revPBE run on SrFeO2 [P4/mmm] (remark: doubtful: it includes the strain energy of another functional's geometry) finished: formation energy = -1.73 eV per atom